Computed values

At the r2SCAN (VASP) level, substitutional Ti on the Si site at the (111) intrinsic stacking fault in silicon carbide (SiC) in F4̄3m, cubic (defect charge of 0) shows a relaxation volume at a bulk-like site far from the fault plane of 5.4 Å3. According to DFT (PBEsol), the N interstitial (Nᵢ) in β-gallia (at the global minimum of its migration energy profile) (remark: a rival form or path lies close; not checked against measurements) has a charge-state +3 relaxation volume, Fermi level pinned to the valence band edge of 9.5 Å3 and a defect relaxation volume in charge state +3 at EF = E_CBM of 31.5 Å3. According to HSE06 hybrid DFT, Al on Si's site next to interstitial Fe in diamond cubic Si in Fd-3m (in its lowest form at each charge) has a defect relaxation volume for q = 0 of 9.3 Å3, a strain derivative of the formation energy in charge state 0 under tensile biaxial strain in the (001) plane of -72 meV/%, a strain sensitivity of the defect formation energy under [110] uniaxial tensile stress, signed minimum over orientations (q = 0) of -45 meV/% and a dE_f/dε for uniaxial stress ∥ [110] (ε > 0 in tension, q = 0, max. over orientations) of -22 meV/%. According to r2SCAN meta-GGA, a substitutional Cl impurity at the Al site in tetragonal Al$_{3}$Ti in I4/mmm (the 2b Al site, D022 structure) has a ΔV_rel, 256-site supercell of 2.3 Å3, a distance from the point-defect atom to the closest titanium atom of 2.55 Å and a Bader charge on the Cl point-defect atom of -1.00 e. At the HSE06 hybrid DFT level, interstitial Cu in HfZrO4 in Pc (an ordered alloy, in the lowest form on its migration path) (remark: a rival form or path lies close; not checked against measurements) shows a charge-state +1 relaxation volume, Fermi level pinned to the valence band edge of 9.3 Å3 and a defect relaxation volume in charge state +1 at EF = E_CBM of 11.1 Å3. At the DD-r2SCAN level, a pair made of a missing O atom and a substitutional Al impurity at the Hf site (v_O–Al_Hf) in monoclinic hafnium dioxide (global-minimum configuration found for each charge state) (remark: not checked against measurements) shows a charge-state -1 relaxation volume, Fermi level pinned to the valence band edge of -3.8 Å3, a defect relaxation volume in charge state -1 at EF = E_CBM of -5.1 Å3, a change in formation energy per unit tensile biaxial strain in the (001) plane for charge state -1 with the Fermi level at the valence band maximum of 135 meV/% and a rate of change of formation energy with axial tensile strain, stress applied along [100] only, charge -1, electron chemical potential at the valence band maximum of -22 meV/%. At the HSE06 hybrid DFT level, interstitial O in α-quartz SiO2 in P3221 (in its lowest form at each charge) (remark: not checked against measurements) shows a charge-state -1 relaxation volume, Fermi level pinned to the valence band edge of 7.8 Å3 and a defect relaxation volume in charge state -1 at EF = E_CBM of -9.0 Å3. At the r2SCAN meta-GGA level, N on O's site next to N on O's site in rutile SnO2 in P42/mnm (in its lowest form at each charge) (remark: not checked against measurements) shows a charge-state -1 relaxation volume, Fermi level pinned to the valence band edge of 5.8 Å3 and a defect relaxation volume in charge state -1 at EF = E_CBM of -2.8 Å3. At the r2SCAN meta-GGA level, an oxygen divacancy (v_O–v_O) in cubic scandium(III) oxide (global-minimum configuration found for each charge state) (remark: not checked against measurements) shows a charge-state -1 relaxation volume, Fermi level pinned to the valence band edge of 1.7 Å3 and a defect relaxation volume in charge state -1 at EF = E_CBM of 0.4 Å3. At the r2SCAN meta-GGA level, a gallium–arsenic divacancy (v_Ga–v_As) in CuAu-I ordered In₀.₅Ga₀.₅As in P4̄m2, tetragonal (ordered phase of the alloy, minimum-energy defect configuration at each q) (remark: not checked against measurements) shows a defect relaxation volume for q = 0 of 1.9 Å3, a strain derivative of the formation energy in charge state 0 under tensile biaxial strain in the (001) plane of -32 meV/%, a min ∂E_form/∂ε for uniaxial stress along tetragonal [100], tension positive, minimum taken over orientations, charge state q = 0 of -34 meV/% and a max. dE_f/dε over orientations (uniaxial stress ∥ [100], tetragonal cell, tensile ε > 0, q = 0) of 2 meV/%. At the HSE06 hybrid DFT level, a pair made of the H interstitial and a substitutional Ge impurity at the La site (Hᵢ–Ge_La) in A-type lanthanum(III) oxide (global-minimum configuration found for each charge state) (remark: not checked against measurements) shows a charge-state +2 relaxation volume, Fermi level pinned to the valence band edge of 5.0 Å3, a defect relaxation volume in charge state +2 at EF = E_CBM of 6.7 Å3, a change in formation energy per unit tensile biaxial strain in the (001) plane for charge state +2 with the Fermi level at the valence band maximum of 185 meV/%, a strain derivative of the defect formation energy for uniaxial stress along [100] (tensile strain positive), charge state +2, EF at the VBM, minimum over defect orientations of -5 meV/% and a max ∂E_form/∂ε for [100] uniaxial stress, tension positive, maximum taken over orientations, charge state q = +2, εF = VBM of 51 meV/%. At the r2SCAN meta-GGA level, Hf on Al's site in wurtzite AlN in P63mc (in its lowest form at each charge) (remark: the spin is unsure; not checked against measurements) shows a charge-state -1 relaxation volume, Fermi level pinned to the valence band edge of 11.2 Å3, a defect relaxation volume in charge state -1 at EF = E_CBM of 4.4 Å3, a change in formation energy per unit tensile biaxial strain in the (001) plane for charge state -1 with the Fermi level at the valence band maximum of -383 meV/%, a strain derivative of the defect formation energy for uniaxial stress along [100] (tensile strain positive), charge state -1, EF at the VBM, minimum over defect orientations of -137 meV/% and a max ∂E_form/∂ε for [100] uniaxial stress, tension positive, maximum taken over orientations, charge state q = -1, εF = VBM of -136 meV/%. At the DD-r2SCAN level, Ta on Ga's site in wurtzite GaN in P63mc (in its lowest form at each charge) (remark: not checked against measurements) shows a charge-state +2 relaxation volume, Fermi level pinned to the valence band edge of 6.6 Å3, a defect relaxation volume in charge state +2 at EF = E_CBM of 18.7 Å3, a change in formation energy per unit tensile biaxial strain in the (001) plane for charge state +2 with the Fermi level at the valence band maximum of -220 meV/% and a rate of change of formation energy with axial tensile strain, stress applied along [100] only, charge +2, electron chemical potential at the valence band maximum of -74 meV/%. At the DD-r2SCAN level, a substitutional Pd impurity at the Si site (Pd_Si) in zinc-blende Si₀.₅Ge₀.₅ in F4̄3m, cubic (ordered phase of the alloy, minimum-energy defect configuration at each q) (remark: the same atoms are lower as another defect; the spin is unsure; not checked against measurements) shows a defect relaxation volume for q = 0 of 0.6 Å3, a min. slope of formation energy vs. (001) biaxial tensile strain across orientational variants of the defect, charge 0 of -81 meV/%, a largest (most positive or least negative) strain derivative of the formation energy among defect orientations, (001) biaxial tension, q = 0 of 150 meV/%, a strain sensitivity of the defect formation energy under [110] uniaxial tensile stress, signed minimum over orientations (q = 0) of -39 meV/% and a dE_f/dε for uniaxial stress ∥ [110] (ε > 0 in tension, q = 0, max. over orientations) of 72 meV/%. At the r2SCAN meta-GGA level, a substitutional Ar impurity at the Si site (Ar_Si) in molybdenum disilicide (MoSi₂) in I4/mmm, tetragonal shows a ΔV_rel, 225-site supercell of 11.0 Å3, a distance from the point-defect atom to the closest molybdenum atom of 2.38 Å, a distance of the Ar defect atom from the centre of its site of 0.32 Å and a Bader charge on the Ar point-defect atom of -0.24 e. According to HSE06 hybrid DFT, the Na interstitial (Naᵢ) in θ-aluminium oxide in C2/m, monoclinic (at the global minimum of its migration energy profile) (remark: a rival form or path lies close; not checked against measurements) has a charge-state +1 relaxation volume, Fermi level pinned to the valence band edge of 11.9 Å3 and a defect relaxation volume in charge state +1 at EF = E_CBM of 19.2 Å3. According to r2SCAN meta-GGA, a substitutional Ga impurity at the Mg site (Ga_Mg) in magnesia (MgO) (global-minimum configuration found for each charge state) (remark: not checked against measurements) has a charge-state +1 relaxation volume, Fermi level pinned to the valence band edge of -0.4 Å3, a defect relaxation volume in charge state +1 at EF = E_CBM of 9.4 Å3, a change in formation energy per unit tensile biaxial strain in the (001) plane for charge state +1 with the Fermi level at the valence band maximum of 6 meV/% and a rate of change of formation energy with axial tensile strain, stress applied along [110] only, charge +1, electron chemical potential at the valence band maximum of 3 meV/%. At the r2SCAN meta-GGA level, a missing O atom (v_O) in baddeleyite (zirconium oxide) (global-minimum configuration found for each charge state) (remark: not checked against measurements) shows a charge-state +2 relaxation volume, Fermi level pinned to the valence band edge of -0.3 Å3, a defect relaxation volume in charge state +2 at EF = E_CBM of 0.0 Å3, a change in formation energy per unit tensile biaxial strain in the (001) plane for charge state +2 with the Fermi level at the valence band maximum of 44 meV/% and a rate of change of formation energy with axial tensile strain, stress applied along [100] only, charge +2, electron chemical potential at the valence band maximum of 45 meV/%. According to RPBE, W on Al's site in B2 NiAl in Pm-3m (remark: not checked against measurements) has a V_rel of 4.7 Å3, a rate of change of formation energy with (001) in-plane biaxial tensile strain of -30 meV/% and a strain coefficient of the formation energy for uniaxial stress along [100], tension positive of -9 meV/%. According to HSEsol, the nitrogen-vacancy (NV) center (v_C–N_C) in diamond (carbon) (global-minimum configuration found for each charge state) has a defect relaxation volume for q = 0 of -0.1 Å3, a min. slope of formation energy vs. (001) biaxial tensile strain across orientational variants of the defect, charge 0 of -46 meV/%, a largest (most positive or least negative) strain derivative of the formation energy among defect orientations, (001) biaxial tension, q = 0 of 30 meV/%, a strain sensitivity of the defect formation energy under [110] uniaxial tensile stress, signed minimum over orientations (q = 0) of -45 meV/% and a dE_f/dε for uniaxial stress ∥ [110] (ε > 0 in tension, q = 0, max. over orientations) of 74 meV/%. At the RPBE level, a substitutional W impurity at the Co site (W_Co) in fluorite-type cobalt disilicide in Fm3̄m, cubic (remark: not checked against measurements) shows a V_rel of 10.9 Å3, a lower bound over defect orientations of the formation energy change per unit tensile biaxial strain in the (001) plane of -261 meV/%, a maximum dE_f/dε over defect orientations for biaxial tensile strain in the (001) plane of 0 meV/%, a strain derivative of the defect formation energy for uniaxial stress along [100] (tensile strain positive), minimum over defect orientations of -80 meV/% and a maximum ∂E_form/∂ε over orientations, uniaxial tension along [100] with lateral relaxation of 80 meV/%. According to RPBE, a substitutional Mg dopant (Mg_Rh) in metallic rhodium (Rh) (remark: the same calculation in PBEsol missed its lab check) has a V_rel of 2.1 Å3, a rate of change of formation energy with (111) in-plane biaxial tensile strain of -46 meV/% and a strain coefficient of the formation energy for uniaxial stress along [100], tension positive of -12 meV/%. At the RPBE level, a missing N atom (v_N) in θ-tantalum mononitride in P6̄m2, hexagonal (remark: not checked against measurements) shows a V_rel of -0.2 Å3, a rate of change of formation energy with (001) in-plane biaxial tensile strain of 36 meV/% and a strain coefficient of the formation energy for uniaxial stress along [100], tension positive of 13 meV/%. At the r2SCAN meta-GGA level, a substitutional Os impurity at the In site (Os_In) in cubic indium sesquioxide (global-minimum configuration found for each charge state) (remark: not checked against measurements) shows a charge-state +3 relaxation volume, Fermi level pinned to the valence band edge of 0.8 Å3 and a defect relaxation volume in charge state +3 at EF = E_CBM of 17.0 Å3. At the r2SCAN meta-GGA level, a pair made of the O interstitial and a substitutional As dopant (Oᵢ–As_Ge) in germanium (Ge) (global-minimum configuration found for each charge state) shows a charge-state +1 relaxation volume, Fermi level pinned to the valence band edge of 16.0 Å3, a defect relaxation volume in charge state +1 at EF = E_CBM of 23.5 Å3, a (dE_f/dε_∥)_min over orientations, (001) biaxial strain, tension positive, q = +1, EF = E_VBM of -99 meV/%, a maximum dE_f/dε over defect orientations for biaxial tensile strain in the (001) plane, q = +1, EF at the VBM of -91 meV/%, a strain derivative of the defect formation energy for uniaxial stress along [110] (tensile strain positive), charge state +1, EF at the VBM, minimum over defect orientations of -85 meV/% and a max ∂E_form/∂ε for [110] uniaxial stress, tension positive, maximum taken over orientations, charge state q = +1, εF = VBM of -6 meV/%. According to DD-r2SCAN, Sn on Ga's site next to a vacancy of Zn in InGaZnO4 in P2/m (with its cations ordered, in its lowest form at each charge) (remark: not checked against measurements) has a charge-state -1 relaxation volume, Fermi level pinned to the valence band edge of 6.4 Å3, a defect relaxation volume in charge state -1 at EF = E_CBM of 2.7 Å3, a change in formation energy per unit tensile biaxial strain in the (001) plane for charge state -1 with the Fermi level at the valence band maximum of -147 meV/% and a rate of change of formation energy with axial tensile strain, stress applied along [100] only, charge -1, electron chemical potential at the valence band maximum of -45 meV/%. According to r2SCAN meta-GGA, Te on Ir's site in Ir in Fm-3m has a ΔV_rel, 216-site supercell of 6.2 Å3, a distance from the point-defect atom to the closest iridium atom of 2.77 Å and a Bader charge on the Te point-defect atom of 0.73 e. At the HSE06 hybrid DFT level, interstitial Au in β-Si3N4 in P63/m (in its lowest form at each charge) (remark: not checked against measurements) shows a charge-state -1 relaxation volume, Fermi level pinned to the valence band edge of 5.1 Å3, a defect relaxation volume in charge state -1 at EF = E_CBM of 2.9 Å3, a change in formation energy per unit tensile biaxial strain in the (001) plane for charge state -1 with the Fermi level at the valence band maximum of -147 meV/% and a rate of change of formation energy with axial tensile strain, stress applied along [100] only, charge -1, electron chemical potential at the valence band maximum of -42 meV/%. At the RPBE level, C on N's site in rock-salt TiN in Fm-3m (remark: not checked against measurements) shows a V_rel of 1.2 Å3, a rate of change of formation energy with (001) in-plane biaxial tensile strain of -30 meV/% and a strain coefficient of the formation energy for uniaxial stress along [100], tension positive of -12 meV/%.